Simulation summary

## TiMoP₃O₁₂ [R3c]
r2SCAN+U results
field gradient Vzz (Ti): 0.73 ×10²¹ V/m²
field gradient's asymmetry (Ti): 0.00
quadrupole coupling size (Ti): 4.35 MHz
highest NQR line (Ti): 0.933 MHz
field gradient Vzz (Mo): -16.2 ×10²¹ V/m²
field gradient's asymmetry (Mo): 0.00

## Ga₃Co₂Y [Cmcm]
r²SCAN results
field gradient Vzz (Y): -5.63 ×10²¹ V/m²
field gradient's asymmetry (Y): 0.11
field gradient Vzz (Co): 2.73 ×10²¹ V/m²
field gradient's asymmetry (Co): 0.50
quadrupole coupling size (Co): 27.8 MHz
highest NQR line (Co): 5.80 MHz

## In₃MgLa₃ [C2/m]
r²SCAN results
field gradient Vzz (Mg): -0.78 ×10²¹ V/m²
field gradient's asymmetry (Mg): 0.61
quadrupole coupling size (Mg): 3.75 MHz
highest NQR line (Mg): 1.06 MHz

## uranyl dihydroxide (UO₂(OH)₂) [Pbca]
r2SCAN+rVV10 results
field gradient Vzz (U): 96.4 ×10²¹ V/m²
field gradient's asymmetry (U): 0.19
field gradient Vzz (H): 3.43 ×10²¹ V/m²
field gradient's asymmetry (H): 0.06
quadrupole coupling size (H): 0.237 MHz
highest NQR line (H): 0.181 MHz

## HfPbRb₂S₄ [C2/c]
r2SCAN+rVV10 results
field gradient Vzz (Hf): 2.65 ×10²¹ V/m²
field gradient's asymmetry (Hf): 0.22
quadrupole coupling size (Hf): 216 MHz
highest NQR line (Hf): 46.1 MHz

## ScFeB2 [Pnma]
r²SCAN results
field gradient Vzz (B): -0.44 ×10²¹ V/m²
field gradient's asymmetry (B): 0.32
quadrupole coupling size (B): 0.436 MHz
highest NQR line (B): 0.222 MHz

## Ba₂VO₉P₂ [C2/c]
r2SCAN+U results
field gradient Vzz (Ba): 7.26 ×10²¹ V/m²
field gradient's asymmetry (Ba): 0.58
quadrupole coupling size (Ba): 41.5 MHz
highest NQR line (Ba): 21.9 MHz
field gradient Vzz (V): 7.42 ×10²¹ V/m²
field gradient's asymmetry (V): 0.32

## Tl3VBr7 [C2]
r2SCAN+U+rVV10 results
field gradient Vzz (V): -7.89 ×10²¹ V/m²
field gradient's asymmetry (V): 0.03
quadrupole coupling size (V): 9.92 MHz
highest NQR line (V): 2.13 MHz

## CaMg2In5 [I4/mmm]
r²SCAN results
field gradient Vzz (Ca): 0.60 ×10²¹ V/m²
field gradient's asymmetry (Ca): 0.00
quadrupole coupling size (Ca): 0.594 MHz
highest NQR line (Ca): 0.127 MHz
field gradient Vzz (Mg): 0.06 ×10²¹ V/m²
field gradient's asymmetry (Mg): 0.00

## SnAs₂O₄ [P2₁/c]
r²SCAN results
field gradient Vzz (Sn): -22.9 ×10²¹ V/m²
field gradient's asymmetry (Sn): 0.29

## ZrTi2Nb [P4/mmm]
r²SCAN results
field gradient Vzz (Zr): -4.43 ×10²¹ V/m²
field gradient's asymmetry (Zr): 0.00
quadrupole coupling size (Zr): 18.8 MHz
highest NQR line (Zr): 5.65 MHz
field gradient Vzz (Ti): 0.75 ×10²¹ V/m²
field gradient's asymmetry (Ti): 0.00

## MgV2Ir3 [P4/mmm]
r²SCAN results
field gradient Vzz (Mg): -0.10 ×10²¹ V/m²
field gradient's asymmetry (Mg): 0.00
quadrupole coupling size (Mg): 0.501 MHz
highest NQR line (Mg): 0.150 MHz
field gradient Vzz (V): 0.80 ×10²¹ V/m²
field gradient's asymmetry (V): 0.00

## C₆H₁₆Br₄CuN₂ [P1̄]
r2SCAN+rVV10 results
field gradient Vzz (Cu): -13.5 ×10²¹ V/m²
field gradient's asymmetry (Cu): 0.01
quadrupole coupling size (Cu): 71.6 MHz
highest NQR line (Cu): 35.8 MHz

## Ni₂BaP₂ [I4/mmm]
r²SCAN results
field gradient Vzz (Ba): -6.90 ×10²¹ V/m²
field gradient's asymmetry (Ba): 0.00
quadrupole coupling size (Ba): 39.4 MHz
highest NQR line (Ba): 19.7 MHz
field gradient Vzz (Ni): 1.16 ×10²¹ V/m²
field gradient's asymmetry (Ni): 0.00

## Pt₂Mo₃N [P4₁32]
r²SCAN results
field gradient Vzz (Mo): -4.60 ×10²¹ V/m²
field gradient's asymmetry (Mo): 0.65
quadrupole coupling size (Mo): 2.45 MHz
highest NQR line (Mo): 0.686 MHz
field gradient Vzz (N): 0.65 ×10²¹ V/m²
field gradient's asymmetry (N): 0.00

## Ir₂Ni₈Cr [C2/m]
r²SCAN results
field gradient Vzz (Cr): -1.23 ×10²¹ V/m²
field gradient's asymmetry (Cr): 0.37
quadrupole coupling size (Cr): 4.47 MHz
highest NQR line (Cr): 2.28 MHz

## HfScY₂As₄ [P2/m]
r²SCAN results
field gradient Vzz (Sc): 0.42 ×10²¹ V/m²
field gradient's asymmetry (Sc): 0.64
quadrupole coupling size (Sc): 2.22 MHz
highest NQR line (Sc): 0.455 MHz
field gradient Vzz (Hf): 2.51 ×10²¹ V/m²
field gradient's asymmetry (Hf): 0.51

## BiY₅Te₄ [I4/mmm]
r2SCAN+rVV10 results
field gradient Vzz (Bi): 1.94 ×10²¹ V/m²
field gradient's asymmetry (Bi): 0.00
quadrupole coupling size (Bi): 19.8 MHz
highest NQR line (Bi): 3.29 MHz

## UCsS₃ [P6₃/mmc]
r2SCAN+rVV10 results
field gradient Vzz (Cs): 5.68 ×10²¹ V/m²
field gradient's asymmetry (Cs): 0.00
quadrupole coupling size (Cs): 0.471 MHz
highest NQR line (Cs): 0.101 MHz
field gradient Vzz (S): -0.24 ×10²¹ V/m²
field gradient's asymmetry (S): 0.10

## ScMgCu [P-62m]
r²SCAN results
field gradient Vzz (Sc): 1.49 ×10²¹ V/m²
field gradient's asymmetry (Sc): 0.12
quadrupole coupling size (Sc): 7.93 MHz
highest NQR line (Sc): 1.70 MHz
field gradient Vzz (Mg): 0.32 ×10²¹ V/m²
field gradient's asymmetry (Mg): 0.64

## U₂LiRbS₅ [I4/mcm]
r²SCAN results
field gradient Vzz (Rb): -1.93 ×10²¹ V/m²
field gradient's asymmetry (Rb): 0.00
quadrupole coupling size (Rb): 6.24 MHz
highest NQR line (Rb): 3.12 MHz
field gradient Vzz (Li): -0.091 ×10²¹ V/m²
field gradient's asymmetry (Li): 0.00

## Sr2CaBiN [P4/mmm]
r2SCAN+rVV10 results
field gradient Vzz (Sr): -18.3 ×10²¹ V/m²
field gradient's asymmetry (Sr): 0.03
quadrupole coupling size (Sr): 135 MHz
highest NQR line (Sr): 22.5 MHz
field gradient Vzz (Ca): -10.3 ×10²¹ V/m²
field gradient's asymmetry (Ca): 0.00

## Al₃CuGd [I4mm]
r²SCAN results
field gradient Vzz (Gd): 7.82 ×10²¹ V/m²
field gradient's asymmetry (Gd): 0.01
quadrupole coupling size (Gd): 240 MHz
highest NQR line (Gd): 120 MHz
field gradient Vzz (Cu): 0.75 ×10²¹ V/m²
field gradient's asymmetry (Cu): 0.02

## LaAsSe [Pnma]
r2SCAN+rVV10 results
field gradient Vzz (La): 4.32 ×10²¹ V/m²
field gradient's asymmetry (La): 0.81
quadrupole coupling size (La): 21.5 MHz
highest NQR line (La): 4.29 MHz
field gradient Vzz (As): -33.2 ×10²¹ V/m²
field gradient's asymmetry (As): 0.31

## TiTl₂O₃ [Pnma]
r²SCAN results
field gradient Vzz (Ti): -1.95 ×10²¹ V/m²
field gradient's asymmetry (Ti): 0.80
quadrupole coupling size (Ti): 11.6 MHz
highest NQR line (Ti): 2.32 MHz

## CuGdO₂ [R3̄m]
r²SCAN results
field gradient Vzz (Gd): 25.0 ×10²¹ V/m²
field gradient's asymmetry (Gd): 0.00
quadrupole coupling size (Gd): 767 MHz
highest NQR line (Gd): 384 MHz
field gradient Vzz (Cu): -9.08 ×10²¹ V/m²
field gradient's asymmetry (Cu): 0.00

## Tl2NpSnS4 [P2/m]
r2SCAN+rVV10 results
field gradient Vzz (Sn): 1.53 ×10²¹ V/m²
field gradient's asymmetry (Sn): 0.56

## SnIn₂CaCl₆ [R3]
r2SCAN+rVV10 results
field gradient Vzz (Ca): 0.60 ×10²¹ V/m²
field gradient's asymmetry (Ca): 0.00
quadrupole coupling size (Ca): 0.595 MHz
highest NQR line (Ca): 0.128 MHz
field gradient Vzz (Sn): 0.70 ×10²¹ V/m²
field gradient's asymmetry (Sn): 0.00

## Na₄GeS₄ [P4̄2₁c]
r²SCAN results
field gradient Vzz (Na): -0.82 ×10²¹ V/m²
field gradient's asymmetry (Na): 0.42
quadrupole coupling size (Na): 2.07 MHz
highest NQR line (Na): 1.06 MHz
field gradient Vzz (Ge): 1.05 ×10²¹ V/m²
field gradient's asymmetry (Ge): 0.00

## ZnPt₅Ti₆ [C2/m]
r²SCAN results
field gradient Vzz (Zn): -2.91 ×10²¹ V/m²
field gradient's asymmetry (Zn): 0.42
quadrupole coupling size (Zn): 8.58 MHz
highest NQR line (Zn): 2.49 MHz

## SnRuY₂C [P4/mmm]
r²SCAN results
field gradient Vzz (Y): -14.1 ×10²¹ V/m²
field gradient's asymmetry (Y): 0.63
field gradient Vzz (Ru): -19.6 ×10²¹ V/m²
field gradient's asymmetry (Ru): 0.00
quadrupole coupling size (Ru): 218 MHz
highest NQR line (Ru): 65.4 MHz

## ZnAgKCl₅ [C2/c]
r2SCAN+rVV10 results
field gradient Vzz (Zn): -3.07 ×10²¹ V/m²
field gradient's asymmetry (Zn): 0.91
quadrupole coupling size (Zn): 9.06 MHz
highest NQR line (Zn): 2.43 MHz